DFT results

Within r2SCAN+rVV10, Ba3Sb2O (Pbam) is found to have a phonon contribution to the Helmholtz free energy (T = 50 K) of 20 meV atom⁻¹, a phonon contribution to the Helmholtz free energy (T = 100 K) of 13 meV atom⁻¹, a phonon contribution to the Helmholtz free energy (T = 200 K) of -16 meV atom⁻¹, a phonon contribution to the Helmholtz free energy (T = 298 K) of -56 meV atom⁻¹, a phonon contribution to the Helmholtz free energy (T = 600 K) of -224 meV atom⁻¹ and a phonon contribution to the Helmholtz free energy (T = 1000 K) of -506 meV atom⁻¹.
Within r2SCAN+U, ZnMnTi(PO4)3 (Cc) is found to have a phonon contribution to the Helmholtz free energy (T = 50 K) of 90 meV atom⁻¹, a phonon contribution to the Helmholtz free energy (T = 100 K) of 89 meV atom⁻¹, a phonon contribution to the Helmholtz free energy (T = 200 K) of 81 meV atom⁻¹, a phonon contribution to the Helmholtz free energy (T = 298 K) of 67 meV atom⁻¹, a phonon contribution to the Helmholtz free energy (T = 600 K) of -8 meV atom⁻¹ and a phonon contribution to the Helmholtz free energy (T = 1000 K) of -158 meV atom⁻¹.
Cs2RbIrCl6 (Fm-3m) was studied in r2SCAN+rVV10, where its phonon contribution to the Helmholtz free energy (T = 50 K) equals 23 meV atom⁻¹, its phonon contribution to the Helmholtz free energy (T = 100 K) equals 15 meV atom⁻¹, its phonon contribution to the Helmholtz free energy (T = 200 K) equals -15 meV atom⁻¹, its phonon contribution to the Helmholtz free energy (T = 298 K) equals -56 meV atom⁻¹, its phonon contribution to the Helmholtz free energy (T = 600 K) equals -225 meV atom⁻¹ and its phonon contribution to the Helmholtz free energy (T = 1000 K) equals -508 meV atom⁻¹.
BaDy2PdO5 (P4/mbm) was studied in DFT (r2SCAN), where its phonon contribution to the Helmholtz free energy (T = 50 K) equals 52 meV atom⁻¹, its phonon contribution to the Helmholtz free energy (T = 100 K) equals 49 meV atom⁻¹, its phonon contribution to the Helmholtz free energy (T = 200 K) equals 36 meV atom⁻¹, its phonon contribution to the Helmholtz free energy (T = 298 K) equals 14 meV atom⁻¹, its phonon contribution to the Helmholtz free energy (T = 600 K) equals -93 meV atom⁻¹ and its phonon contribution to the Helmholtz free energy (T = 1000 K) equals -291 meV atom⁻¹.
Within DFT (r2SCAN), Cs3(B12H12)Br (R-3m) is found to have a phonon contribution to the Helmholtz free energy (T = 50 K) of 168 meV atom⁻¹, a phonon contribution to the Helmholtz free energy (T = 100 K) of 165 meV atom⁻¹, a phonon contribution to the Helmholtz free energy (T = 200 K) of 157 meV atom⁻¹, a phonon contribution to the Helmholtz free energy (T = 298 K) of 145 meV atom⁻¹, a phonon contribution to the Helmholtz free energy (T = 600 K) of 87 meV atom⁻¹ and a phonon contribution to the Helmholtz free energy (T = 1000 K) of -32 meV atom⁻¹.
Within r2SCAN+U, CoMnCrO4 (P4122) is found to have a phonon contribution to the Helmholtz free energy (T = 50 K) of 70 meV atom⁻¹, a phonon contribution to the Helmholtz free energy (T = 100 K) of 70 meV atom⁻¹, a phonon contribution to the Helmholtz free energy (T = 200 K) of 63 meV atom⁻¹, a phonon contribution to the Helmholtz free energy (T = 298 K) of 50 meV atom⁻¹, a phonon contribution to the Helmholtz free energy (T = 600 K) of -26 meV atom⁻¹ and a phonon contribution to the Helmholtz free energy (T = 1000 K) of -183 meV atom⁻¹.
Within r2SCAN+rVV10, K6O2IBr (P4/mmm) is found to have a phonon contribution to the Helmholtz free energy (T = 50 K) of 23 meV atom⁻¹, a phonon contribution to the Helmholtz free energy (T = 100 K) of 16 meV atom⁻¹, a phonon contribution to the Helmholtz free energy (T = 200 K) of -12 meV atom⁻¹, a phonon contribution to the Helmholtz free energy (T = 298 K) of -51 meV atom⁻¹, a phonon contribution to the Helmholtz free energy (T = 600 K) of -213 meV atom⁻¹ and a phonon contribution to the Helmholtz free energy (T = 1000 K) of -489 meV atom⁻¹.
Within DFT (r2SCAN), KNb(PO4)2 (C2/c) is found to have a phonon contribution to the Helmholtz free energy (T = 50 K) of 87 meV atom⁻¹, a phonon contribution to the Helmholtz free energy (T = 100 K) of 86 meV atom⁻¹, a phonon contribution to the Helmholtz free energy (T = 200 K) of 76 meV atom⁻¹, a phonon contribution to the Helmholtz free energy (T = 298 K) of 61 meV atom⁻¹, a phonon contribution to the Helmholtz free energy (T = 600 K) of -19 meV atom⁻¹ and a phonon contribution to the Helmholtz free energy (T = 1000 K) of -176 meV atom⁻¹.
Zr4GaC2 (Cmcm) was studied in DFT (r2SCAN), where its phonon contribution to the Helmholtz free energy (T = 50 K) equals 50 meV atom⁻¹, its phonon contribution to the Helmholtz free energy (T = 100 K) equals 48 meV atom⁻¹, its phonon contribution to the Helmholtz free energy (T = 200 K) equals 36 meV atom⁻¹, its phonon contribution to the Helmholtz free energy (T = 298 K) equals 16 meV atom⁻¹, its phonon contribution to the Helmholtz free energy (T = 600 K) equals -88 meV atom⁻¹ and its phonon contribution to the Helmholtz free energy (T = 1000 K) equals -282 meV atom⁻¹.
NaAlTe2 (I4/mcm) was studied in r2SCAN+rVV10, where its phonon contribution to the Helmholtz free energy (T = 50 K) equals 25 meV atom⁻¹, its phonon contribution to the Helmholtz free energy (T = 100 K) equals 18 meV atom⁻¹, its phonon contribution to the Helmholtz free energy (T = 200 K) equals -9 meV atom⁻¹, its phonon contribution to the Helmholtz free energy (T = 298 K) equals -46 meV atom⁻¹, its phonon contribution to the Helmholtz free energy (T = 600 K) equals -205 meV atom⁻¹ and its phonon contribution to the Helmholtz free energy (T = 1000 K) equals -475 meV atom⁻¹.
Within DFT (r2SCAN), Ru2Si3 (Pbcn) is found to have a phonon contribution to the Helmholtz free energy (T = 50 K) of 52 meV atom⁻¹, a phonon contribution to the Helmholtz free energy (T = 100 K) of 50 meV atom⁻¹, a phonon contribution to the Helmholtz free energy (T = 200 K) of 40 meV atom⁻¹, a phonon contribution to the Helmholtz free energy (T = 298 K) of 22 meV atom⁻¹, a phonon contribution to the Helmholtz free energy (T = 600 K) of -75 meV atom⁻¹ and a phonon contribution to the Helmholtz free energy (T = 1000 K) of -261 meV atom⁻¹.
CaMg4S5 (C2/m) was studied in DFT (r2SCAN), where its phonon contribution to the Helmholtz free energy (T = 50 K) equals 41 meV atom⁻¹, its phonon contribution to the Helmholtz free energy (T = 100 K) equals 39 meV atom⁻¹, its phonon contribution to the Helmholtz free energy (T = 200 K) equals 27 meV atom⁻¹, its phonon contribution to the Helmholtz free energy (T = 298 K) equals 5 meV atom⁻¹, its phonon contribution to the Helmholtz free energy (T = 600 K) equals -105 meV atom⁻¹ and its phonon contribution to the Helmholtz free energy (T = 1000 K) equals -310 meV atom⁻¹.